Calculated properties

Task: estimate the r²SCAN result for Cr5Ta3N4 (P4mm).
Answer: Cr 3d PDOS per atom integrated over occupied states 4.9, occupied Cr 3d band center relative to the Fermi level -2.57 eV, Ta 5d PDOS per atom integrated over occupied states 3.4, occupied Ta 5d band center relative to the Fermi level -4.49 eV, N 2p PDOS per atom integrated over occupied states 4.2 and occupied N 2p band center relative to the Fermi level -6.14 eV